Calculated properties

Crystal; System; Functional; Remark; Shortest bond from adsorbate P to surface Zr [Å]
PH3 adsorbed at the bare (100) facet of ZrN; coverage 0.73 per nm², intact; rev-vdW-DF2; the program warned about an electronic state; 2.79